| Formula | Space group | System | Theory | Static permittivity, as AMSET was given it | Polar phonon's effective energy [meV] |
|---|---|---|---|---|---|
| Li2HgSnTe4 | I-4, tetragonal | temperature: 300, carriers: electrons, doping: 19 | phonons at Γ and the response to a field (r2SCAN+rVV10) | 11.6 | 12 |
| KSnGeH | P3m1 | temperature: 300, bands: hse06, carriers: electrons, doping: 19 | phonons at Γ and the response to a field (r2SCAN) | 11.9 | 23 |
| Ga9As7S2Cl2 | Imm2, orthorhombic | temperature: 300, bands: hse06, carriers: electrons, doping: 19 | phonons at Γ and the response to a field (r2SCAN+rVV10) | 10.2 | 26 |
| CuBSeS | I2_12_12_1, orthorhombic | temperature: 300, bands: hse06, carriers: holes, doping: 19 | phonons at Γ and the response to a field (r2SCAN) | 9.6 | 50 |